Calculated properties

| Crystal | Case | Functional | Shortest bond from adsorbate S to surface Al [Å] | Shortest bond from adsorbate O to surface Al [Å] | Shortest bond from adsorbate C to surface O [Å] | Largest change in S-C bond length on adsorption [Å] | Largest change in C-O bond length on adsorption [Å] |
|---|---|---|---|---|---|---|---|
| COS/α-Al2O3(0001) (clean surface) | adsorbed as the whole molecule, 0.73 per square nanometre | r2SCAN+rVV10 | 2.29 | 1.95 | 1.37 | 0.164 | 0.082 |